Task: estimate the r2SCAN+rVV10//rev-vdW-DF2 result for SiClCH3 on a NiSi(010) surface terminated by both Ni and Si atoms (indexed with b < a < c) (remark: the same calculation in rev-vdW-DF2 missed its lab check).
Answer: formation energy (against CH4(g), SiH4(g), HCl(g) and H2(g)) -2.04 eV

Task: estimate the rev-vdW-DF2 result for a bilayer of GaSe-type Ga2SSe (S-Ga-Ga-Se from the bottom) in AbbA CaaC stacking (sites labeled bottom to top, uppercase for anions and lowercase for cations) (remark: not checked against measurements).
Answer: electrostatic potential step (vacuum above minus below) 509.3 mV, interlayer shear mode of rigid layers 13.8 cm-1 and interlayer breathing mode of rigid layers 26.9 cm-1

Q: What does PBEsol give for the band of the Si-O stretch of OH bonded to Hf and Si (one mode per cell) at the reacting site before the step O-HfCl3* + glycol → O-HfCl2(OCH2CH2OH)* + HCl (earlier: HfCl4 binds at O-H and loses Cl as HCl) on α-cristobalite SiO<sub>2</sub>(101) with a single-silanol density of 4.9 nm⁻² (supercell cross-section 1.6 nm²) (remark: such values missed their lab check in r2SCAN+rVV10; less sure, as it couples to atoms that were held)?
A: The harmonic wavenumber is 807 cm-1.

Q: What does r2SCAN on r2SCAN+rVV10 geometries give for the reaction Ga-O + CH3OH → Ga-OCH3 + H-O of one molecule with one Ga-O bond in vitreous InGaZnO<sub>4</sub> (minimum encountered when sampling such bonds) (remark: the same calculation in r2SCAN+rVV10 missed its lab check on reaction energies; a learned potential made the glass; the search is unsure in glasses with a metal)?
A: The reaction energy (from the free gas and the empty glass, negative if favourable) is 0.49 eV.

Q: What does rev-vdW-DF2 give for Al(CH<sub>3</sub>)<sub>2</sub>* → Al(CH<sub>3</sub>)* + CH<sub>3</sub>* over RhAl(110) terminated by Al and Rh, C precoverage 8.9 nm⁻² (cell cross-section 1.01 nm^2) (remark: this method missed its lab check on clean surfaces' barriers; the surface itself rearranges; the layer rearranges into a lower form than its reference; the layer has a lower arrangement that the search missed; counts from the reactant's rearranged layer; the top may be too high, as its layer is in a higher form than the reactant's; may include a further rebuilding of the surface; the layer is metastable; no saddle, and the path may rise further)?
A: The energy of the proposed path's top above the adsorbed reactant is 0.36 eV and the energy of the proposed path's top above the separately adsorbed products is 0.83 eV.

Q: What does r2SCAN give for single-layer α-In<sub>2</sub>Se<sub>3</sub>-structured In<sub>2</sub>SeTe<sub>2</sub> with atomic planes Se/In/Te/In/Te from the bottom up (fixed-lattice homogeneous switching, polar form whose fourfold metal lies below) (remark: not checked against measurements; rough, as the gap is nearly or fully closed)?
A: The switching barrier (from the polar form) is 59.03 meV per 5-atom cell and the switching barrier (back from the reversed form) is 48.36 meV per 5-atom cell.

Q: What does r2SCAN give for a vanadium substitutional on Al in AlAs (ground-state configuration in each charge state) (remark: not checked against measurements)?
A: The lowest principal value of the elastic dipole (positive if it expands the crystal) (charge -1, Fermi level at the valence band top) is 1.2 eV, the middle principal value of the elastic dipole (positive if it expands the crystal) (charge -1, Fermi level at the valence band top) is 1.2 eV and the highest principal value of the elastic dipole (positive if it expands the crystal) (charge -1, Fermi level at the valence band top) is 4.5 eV.

Q: What does TASK give for Si on C's site near the interface of nitrided SiO2 on the polar faces of 4H-SiC (6.4 Å into the 4H-SiC from interface 1, the Si face, (0001), of 4H-SiC against nitrided SiO2, at a site bonded to 4 Si) (remark: one site in one model; shallow levels aren't counted)?
A: The stable charge with the Fermi level at the VBM of 4H-SiC is 1 e and the stable charge with the Fermi level at the CBM of 4H-SiC is 0.00 e.

Task: estimate the harmonic transition-state theory on rev-vdW-DF2 result for the reaction Cu(CF3C(O)CC(CF3)O)(cod)* → Cu(cod)* + CF3C(O)CC(CF3)O* on Cu(111) (cod: 1,5-cyclooctadiene) (remark: this method missed its lab check on barriers; no saddle, as the path falls straight to the products).
Answer: log10 of the forward rate constant in s⁻¹ (200 °C) 12.4, log10 of the forward rate constant in s⁻¹ (300 °C) 12.3 and log10 of the forward rate constant in s⁻¹ (400 °C) 12.2

Task: estimate the r2SCAN+rVV10//rev-vdW-DF2 result for RhF<sub>6</sub>* → RhF<sub>5</sub>* + F* on Si-terminated RhSi(011) (MnP type, b < a < c) with 7.6 Cl nm⁻² preadsorbed (cell cross-section 1.58 nm^2) (remark: the same calculation in rev-vdW-DF2 missed its lab check on clean surfaces' barriers; the layer rearranges into a higher form than its reference, and a lower one may exist; any barrier to entering the layer is left out).
Answer: energy of the transition state relative to the gas-phase reactant -4.80 eV

Task: estimate the RPBE on r2SCAN geometries result for Ni diffusing by the vacancy mechanism in RuSi (space group Pm-3m, No. 221) (substituting for Si, as a complex with a vacant Si site) (remark: the same calculation in r2SCAN missed its lab check; may not be converged with the cell's size).
Answer: activation energy of diffusion at a fixed vacancy concentration 2.75 eV

Task: estimate the detailed balance with unit sticking on optB88-vdW//rev-vdW-DF2 result for Ir(MeCp)(cod) adsorbed on Ir(100) (cod: 1,5-cyclooctadiene) (remark: the same calculation in rev-vdW-DF2 missed its lab check on binding energies).
Answer: log10 of the desorption rate constant in s⁻¹ (200 °C) 0.0, log10 of the desorption rate constant in s⁻¹ (300 °C) 3.1 and log10 of the desorption rate constant in s⁻¹ (400 °C) 5.2

Q: What does RPBE//r2SCAN+rVV10 give for the reaction Sn* + 4 F* + 3 Ga(NMe2)3(g) → Sn vacancy + SnF(NMe2)3(g) + 3 GaF(NMe2)2(g) at a top Sn atom (originally bonded to 5 O and 1 F) on fluorinated rutile SnO<sub>2</sub>(110) slab with 9.3 surface F per nm² (1.29 nm^2 surface supercell) (remark: r2SCAN+rVV10 missed its lab check on which materials etch; sensitive to the slab's thickness)?
A: The overall reaction energy per atom removed is 1.85 eV.

Q: What does r2SCAN on HSE06 geometries give for F on O's site next to Ta on Hf's site in HfZrO4 (space group Pc) (polar orthorhombic phase, Hf and Zr in alternate (001) planes, charge -1, spin 1/2, on the O site with 2 Hf and 2 Zr at a mean 2.19 Å, about C1 symmetry, nucleus: O with 1 Hf at 2.09 Å, 1 Ta at 2.09 Å and 1 Zr at 2.13 Å, 2.09 Å from the atom with the most spin) (remark: this charge is never the stable one)?
A: The quadrupole coupling eQVzz/h of ¹⁷O is 2.39 MHz and the net spin on the atom (in its Voronoi cell) is 0.066 electrons.

Task: estimate the HSE06 result for a defect pair of a H interstitial defect and Mg at a substitutional site in C (space group Fd-3m, No. 227) (charge 0, spin 1/2, about Cs symmetry, nucleus: C with 4 C at 1.50 to 1.60 Å and 1 Mg at 2.01 Å, 1.53 Å from the atom with the most spin, mean of 2 alike).
Answer: isotropic ¹³C hyperfine coupling a -10.1 MHz, axial ¹³C hyperfine coupling b (A∥ = a + 2b) 1.45 MHz, net spin on the atom (in its Voronoi cell) 0.001 electrons, net s spin on the atom (in its PAW sphere) -0.002 electrons and net p spin on the atom (in its PAW sphere) -0.003 electrons

Q: What does ωB97M-V/SMD//B3LYP-D4 with 12 explicit outer waters give for the loss of H⁺ and H<sub>2</sub>O from aqueous [As(HPO<sub>4</sub>)(OH)<sub>4</sub>]⁻ to give [AsO<sub>2</sub>(HPO<sub>4</sub>)(OH)]²⁻ (ligand, in any protonation state: phosphate) (remark: this method missed its lab check; the method's mean absolute error on like measurements is 1.6 log units)?
A: The pKa at 25 °C is -0.1 and the standard Gibbs energy of reaction at 25 °C is -0.7 kJ/mol.

Task: estimate the r2SCAN+rVV10 result for the reaction Se-Se + H2O → Se-OH + H-Se of one molecule with one Se-Se bond in vitreous As<sub>2</sub>Se<sub>3</sub> (at one 2.36 Å bond picked as typical, with the attacked Se bonded to 1 Se and 1 As, and the leaving Se to 1 Se and 1 As at an angle of 108° to the bond, at the transition state) (remark: a learned potential made the glass; the highest of 2 saddles).
Answer: imaginary wavenumber with the rest of the glass held still 616 cm-1, distance from the attacked Se to the leaving Se 2.40 Å, distance from the attacked Se to the molecule's O 2.10 Å, distance from the molecule's O to the transferred H 1.85 Å and distance from the leaving Se to the transferred H 1.53 Å

Q: What does LDA on rescaled PBEsol geometries give for a Ni(221) slab (space group Fm-3m, No. 225) (unreconstructed (111) vicinal) (remark: not checked against measurements)?
A: The surface energy is 2.81 J/m².
As measured, Ni (Fm-3m) has a mean surface energy of 2.28 J/m² (solid-vapor surface).

Q: What does r2SCAN on HSE06 geometries give for C on Si's site next to a vacancy of Si in 3C-SiC (space group F-43m) (3C polytype, charge -1, spin 3/2, about Cs symmetry, nucleus: C with 1 C at 1.57 Å and 2 Si at 1.89 Å, with the most spin) (remark: in a test radical the isotropic part was over 25% off the all-electron value)?
A: The isotropic ¹³C hyperfine coupling a is 61.7 MHz and the axial ¹³C hyperfine coupling b (A∥ = a + 2b) is 22.3 MHz.

Task: estimate the r2SCAN+rVV10 result for the reaction B2H6(g) → BH3* + BH3(g) (dissociative adsorption; one BH3 stays on the B atom) at the two atoms of one dimer (bare Ge and bare B) on otherwise H-passivated Ge(001)-2×1 surface (periodic surface cell, 2.56 nm²).
Answer: zero-point correction to the reaction energy (from the separated reactants to the separated products) -0.15 eV

Q: What does binary-encounter-Bethe (BEB) theory on G0W0 levels//ωB97X-D3(BJ) give for gaseous Ta(O)H (name: hydridooxotantalum) (remark: not checked against measurements; a ground state's spin is unsure)?
A: The peak total electron-impact ionization cross section is 7.88 Å² and the electron energy at the peak of the ionization cross section is 68 eV.

Q: What does harmonic transition-state theory on rev-vdW-DF2 give for the reaction ZrCpCl3* → ZrCl3* + (Cp)* on Al-terminated D023-ZrAl3(110) (remark: this method missed its lab check on barriers; DFT didn't follow the whole path)?
A: The log10 of the forward rate constant in s⁻¹ (200 °C) is 0.5, the log10 of the forward rate constant in s⁻¹ (300 °C) is 2.8, the log10 of the forward rate constant in s⁻¹ (400 °C) is 4.4, the log10 of the backward rate constant in s⁻¹ (300 °C, per site at unit coverages) is 5.5 and the log10 of the reaction probability per collision from the gas (300 °C) is -1.8.

Q: What does rev-vdW-DF2 give for the reaction Mo(CH3NCH2)* → Mo* + CH3NCH2* on Si-terminated Mo5Si3(110)?
A: The Mo-N distance in the transition state (breaking bond) is 3.74 Å, the magnitude of the transition state's imaginary frequency (rigid slab) is 51 cm-1, the net Bader charge on the adsorbate in the transition state is -1.01 e and the zero-point correction to the forward barrier is -0.04 eV.

Task: estimate the RPBE on rescaled r2SCAN geometries result for an additional S atom in a-Ti<sub>35</sub>Al<sub>15</sub>N<sub>50</sub> (in one cell, at the highest saddle of the easiest endless path, with nearby atoms Ti 2.33, Ti 2.41, Ti 2.43, Ti 2.60, N 2.61, N 2.66, Ti 2.96 Å away, without zero-point energy) (remark: not checked against measurements; the glass itself settled at a saddle, which makes this unsure; for H in metallic glasses such barriers are mostly above the measured ones; a learned potential made the glass).
Answer: activation energy of permeation (per atom, from triplet S2 gas) 2.14 eV